DFT results

Formula & Method & Remark & n-SBH [eV] & p-SBH [eV] \\
\hline
interface between LaPt2 and CdTe(110) & r2SCAN with HSE06 band edges & this method failed its lab check & 0.14 & 1.10 \\
Ru2Si on ZnO(000-1) & r2SCAN with HSE06 band edges & this method failed its lab check & -0.52 & 3.02 \\
interface between VSi2 and Si(110), with Pd segregated at the interface & r2SCAN with HSE06 band edges & this method failed its lab check & 0.49 & 0.63 \\
interface between PtSi and CdTe(001) & r2SCAN with HSE06 band edges & this method failed a lab check: a barrier's change between two contacts on one III–V crystal; this method failed a lab check: a barrier's change between two nitrides or other such compounds on Si or Ge & 0.53 & 0.72 \\